DFT results

crystal & theory & remark & migration barrier of the Ti vacancy [eV] \\
\hline
Ti self-diffusion in bulk hcp Ti & DFT (PBEsol) & the same calculation in r2SCAN missed its lab check; not relaxed in its magnetic state & 0.53 \\